{"compound": "Hf2BSb", "space_group": "P63/mmc", "system": "interstitial O", "method": "DFT-r2SCAN", "E_b of one added O atom [eV]": 2.99, "effective volume of one added oxygen atom [Å^3]": 8.8, "change in total magnetic moment of the cell on adding one O atom [Bohr magnetons]": 0.00}